First-principles data

With r²SCAN+rVV10, we obtain for La4SbTeSe2 [Imma] an avg. Bader vol. (La) of 24.1 Å³, an avg. Bader vol. (Sb) of 42.9 Å³, an avg. Bader vol. (Te) of 41.8 Å³ and an avg. Bader vol. (Se) of 33.8 Å³.
With r²SCAN, we obtain for PdPt₁₂Cu₃ [P4/mmm] an average volume per atom of 15 Å3/atom.
Calculations on K₃GdSb₂O₆ [P3̄m1] with r²SCAN shifted to the HSE06 gap yield a long-wavelength limit of the optical refractive index n_∞ of 1.86, an electronic part of the relative permittivity (ε_el) of 3.47, a real refractive index (589 nm) of 1.92, a zero-frequency electronic birefringence Δn(0) of 0.075, a birefringence at 589 nm of 0.094 and a ν_d of 21.
Calculations on EuSn₂P₂ [R3̄m] with r²SCAN+rVV10 yield a spectral position of the reflectivity minimum of 560 nm and a minimum reflectance of the dip of 42 %.